{"compound": "Co2NbTiSi2", "space_group": "P2_1/m, #11", "method": "PET-OMat-S (machine-learned potential)", "remark": "without LO-TO splitting", "top zone-centre optical mode [cm^-1]": 429}